crystal	case	theory	remark	result
Al-terminated L12 Al3Sc(100) under a thin melt-quenched TiN layer	layer of 43 atoms per nm², mean of 2 samples, 134 Å² surface cell	r2SCAN	a learned potential made the layer	mean Al-N bond length between added atoms and the substrate 1.97 Å; mean Al-Ti bond length between added atoms and the substrate 2.88 Å; mean Sc-N bond length between added atoms and the substrate 2.21 Å
TaN-capped NiAl(110) in the CsCl structure, thin cap generated by melt-quench	layer of 43 atoms per nm², mean of 2 samples, 93 Å² surface cell	r2SCAN	a learned potential made the layer	mean Al-N bond length between added atoms and the substrate 2.04 Å; mean Al-Ta bond length between added atoms and the substrate 2.96 Å; mean Ni-N bond length between added atoms and the substrate 2.04 Å; mean Ni-Ta bond length between added atoms and the substrate 2.84 Å